Simulation summary

Crystal & Symmetry & Theory & WF [eV] \\
\hline
(40-1) SrPd$_3$Bi$_2$ surface & C2/m, #12 & DFT (r2SCAN) & 3.20 \\
(10-10) LaTiGe$_3$ surface & P6$_3$/mmc, #194 & DFT (r2SCAN) & 4.09 \\